DFT results

HgZn3SSe3 (Cm) / PBEsol / bulk modulus K: 64 GPa
Lu2NS (R3m) / PET-OMat-S (machine-learned potential) / bulk modulus K: 116 GPa
intermetallic HfPdAgCd (F-43m) / HSE06 / bulk modulus K: 128 GPa
sodium calcium lead bromide (Na2CaPbBr6) (R3) / PBEsol / bulk modulus K: 21 GPa